Simulation summary

* hexagonal Ti(10-10) on chalcopyrite AgAlTe2(110): r²SCAN+rVV10 shortest interatomic distance across the interface 2.50 Å, interface dipole barrier -0.53 eV
* P4/mmm MnPt(001) on C2/c Ba2ZnO3(001): r²SCAN+rVV10 shortest interatomic distance across the interface 2.12 Å, interface dipole barrier 2.05 eV